Calculated properties

Task: estimate the r2SCAN meta-GGA result for AlSiO3 [P-31m] (+1.5% biaxial strain in the (0001) plane, other dimensions held).
Answer: theoretical smallest direct gap 5.987 eV

Task: estimate the DFT (PBEsol) result for KHS [Pmc21].
Answer: volume 30.7 Å³/atom

Task: estimate the HSE06 hybrid DFT result for Au1 Ba4 Co1 [C2/m].
Answer: lowest optical phonon at the zone centre (negative if imaginary) 31.51 cm⁻¹

Task: estimate the OFR2 result for Ca1 S3 V1 [Pnma] (remark: doubtful: it includes the strain energy of another functional's geometry).
Answer: formation energy -1.41 eV/atom

Q: What does DFT (PBEsol) give for Cu1 Lu1 O3 [Pbcm]?
A: The mean electron effective mass is 3.38 m_e.

Q: What does GAM give for In1 Pd2 Zn1 [Fm-3m]?
A: The bulk modulus is 109 GPa.

Q: What does DFT (PBEsol) give for Mo2 Ta1 [Fd-3m] (on the lattice of TaCr2)?
A: The bulk modulus is 531 GPa.

Task: estimate the DFT (PBEsol) result for Mg1 Pb3 Sn1 Te5 [R-3m] (R3m order with 14% unlike pairs).
Answer: mean electron effective mass 0.23 m_e

Task: estimate the DFT (PBEsol) result for As1 B2 K1 O6 [R-3] (on the lattice of KB2SbO6).
Answer: shear modulus (Hill average) 37.67 GPa, Young's modulus (Hill average) 88.22 GPa, elastic constant C11 195.3 GPa, elastic constant C12 21.53 GPa and elastic constant C13 9.71 GPa

Q: What does r2SCAN meta-GGA give for Al1 Co3 Mo1 Nb3 [P-6m2]?
A: The density is 8.316 g/cm³, the mean distance to the nearest neighbour is 2.595 Å, the lattice constant a is 5.708 Å, the lattice constant c is 4.094 Å and the mean distance from the Nb site to its 12 nearest neighbours is 2.761 Å.

Q: What does MS1 give for Lu2S3 [R-3m] (+2% biaxial strain in the (0001) plane)?
A: The mean electron effective mass is 0.64 m_e.

Q: What does DFT-LDA give for FeNiCu2 [P4mm]?
A: The net magnetic moment is 0.68 μB/atom.